Simulation summary

[r2SCAN meta-GGA] Mg2Au5 (space group C2/c): average Bader charge of Mg = 1.64 e, average Bader charge of Au = -0.65 e
[r2SCAN meta-GGA] LaAg₂Zn (space group C2/c): volume per atom = 21.9 Å³/atom
[r2SCAN meta-GGA] AgPdRhF₆ (space group P4₂nm): magnetic moment = 0.00 Bohr magnetons per atom
[r²SCAN+rVV10] Sr₅Sb₃Br (space group P6₃/mcm): average Bader volume per Sr atom = 21.2 Å³, average Bader volume per Sb atom = 54.0 Å³, average Bader volume per Br atom = 32.5 Å³
[r2SCAN meta-GGA] Rb₆Au₃O (space group R3̄): volume per atom = 42.0 Å³/atom
[HSE06 hybrid DFT] CeInGa2I6 (space group R3): computed minimum direct energy gap = 2.87 eV
[r²SCAN+rVV10] Sn₂P₂Se₆ (space group Pc): electron effective mass at 9° from the normal to the bc plane = 0.33 m₀, electron m* (∥ b) = 1.3 m₀, electron m* at 9° relative to the c axis = 1.6 m₀
[HSE06 hybrid DFT] Nb₃SI₃Cl₄ (space group P3m1): computed minimum direct energy gap = 1.66 eV, computed band gap with SOC = 1.42 eV, computed minimum direct band gap with spin-orbit coupling = 1.47 eV